First-principles data

crystal, symmetry, system, method, remark, result, experiment
SnSi11, P3m1, -, GFN1-xTB (tight binding), -, average volume per atom 22.7 A^3/atom, -
Pb2ZrSnO6, Fm-3m, -, PBE, -, average volume per atom 14.3 A^3/atom, -
TiIrSi2, P2_1/m, -, LAK, -, density of states within about 0.2 eV of the Fermi energy 0.455 states/eV per atom, -
η-Cu2In, -, at 6 GPa, PET-OMat-S (machine-learned potential), -, average volume per atom 14.6 A^3/atom, -
Mn3Fe4Co, C2/m, +1% uniaxial strain along [100], MEAM (force field), -, average volume per atom 11.8 A^3/atom, -
antimony sulfide (Sb2S3), R-3m, +0.5% biaxial strain in the (0001) plane, PBE+D3(BJ), -, unit-cell parameter a 3.898 angstrom; c-axis length 27.04 angstrom; density 4.756 g cm⁻³; mean distance to the closest neighbouring atom 2.709 angstrom; d_min(Sb–first shell) 2.668 angstrom; largest Sb–ligand distance in the first coordination shell 2.872 angstrom, "unstrained Sb2S3 (black, Pnma): density = 4.6 g/cm³ (298 K)"
cubic strontium fluoride, Fm-3m, -, PBEsol, -, ΔHf -3.96 eV/atom, formation enthalpy = -1216.3 kJ/mol (298 K)
Ge2SbInTe5, P3m1, -, r2SCAN+rVV10, -, density of states within about 0.4 eV of the Fermi energy 0.238 states/eV per atom, -
Ga2Al2PN3, Amm2, Amm2 order, PBE, -, configurational energy (Fmm2 ordering taken as zero) 64.78 meV per atom, -
PtAgCuIn, Pmmm, -, SevenNet-0 (machine-learned potential), -, ΔHf -0.17 eV/atom, -
Cs2NaAlF6, Fm-3m, -, HSE06, -, calculated Eg^dir 9.837 eV, -
YCu3Te3, R-3, -, HSE06, -, calculated Eg^dir 1.781 eV, "YCu3Te3 (trigonal, P-3): band gap = 0.72 eV (thermal gap from conductivity)"
Ni2Ag3, P-3m1, -, PBE, -, average volume per atom 16.4 A^3/atom, -
KLaZr2O6, P4/mmm, -, r2SCAN, doubtful, ΔHf -3.48 eV/atom, -
tetragonal PbTiO3, P4mm, +0.8% biaxial strain in the (001) plane, PBEsol, without LO-TO splitting, ω_max(Γ) 630 cm^-1, "unstrained PbTiO3 (tetragonal, P4mm): highest zone-centre phonon = 794 cm⁻¹ (single crystal, A1(LO3) mode, Raman)"
dipotassium monofluorophosphate (K2PO3F), Pnma, -1.2% uniaxial strain along [100], PBEsol, -, "E_strain 0.433 meV per atom; σ (uniaxial, tension positive) -0.520 GPa", -
graphite (carbon), P6_3/mmc, +1.12% shear strain between [1-100] and [11-20], rVV10, without LO-TO splitting, ω_max(Γ) 1560 cm^-1, "unstrained C (graphite, P63/mmc): highest zone-centre phonon = 1588 cm⁻¹ (E2u intralayer mode, IR active, infrared reflectance)"
Ge5Si, Imm2, +0.75% biaxial strain in the (001) plane, Tersoff (force field), -, E_strain 1.185 meV per atom; average of the two in-plane principal stresses (tension taken as positive) 1.131 GPa, -
ordered PbHgSe0.5Te1.5, Cm, "+2.4% uniaxial strain along [010], other dimensions held", PBE, -, "E_strain 2.696 meV per atom; σ (uniaxial, tension positive) 1.001 GPa", -
ordered In0.5Ga0.5AlO3, Cm, "-3% biaxial strain in the (010) plane, other dimensions held", PBEsol, without LO-TO splitting, ω_max(Γ) 830 cm^-1, -
rock-salt CaS, Fm-3m, at 1.5 GPa, r2SCAN, -, unit-cell parameter a 5.660 angstrom; density 2.643 g cm⁻³; mean distance to the closest neighbouring atom 2.830 angstrom; d_min(S–first shell) 2.830 angstrom; largest S–ligand distance in the first coordination shell 2.830 angstrom; volumetric change -2.297 %, "CaS (NaCl type, Fm-3m) at ambient pressure: a = 5.68 Å (298 K); CaS (oldhamite, Fm-3m) at ambient pressure: density = 2.58 g/cm³ (298 K)"
SnSi6C7, R3m, -, GFN1-xTB (tight binding), -, hole eff. mass (directional harmonic avg.) 1.662 m₀, -
PtCoO2, R-3m, -, PBEsol, doubtful, density of states within about 0.2 eV of the Fermi energy 0.161 states/eV per atom, -
Pb2CeWS6, P4/mmm, -, PBEsol, -, average volume per atom 25.0 A^3/atom, -